A (110)-oriented surface of Rh3CoGa4 [P4/mmm, tetragonal] (8.4-Å-thick slab) was studied in PBEsol, where its mean density of states in a window of roughly ±0.2 eV centred on EF equals 0.512 states/eV per atom, its spin polarization ratio near the Fermi energy equals -12.19 % and its largest local magnetic moment (spin contribution) equals 0.199 μ_B.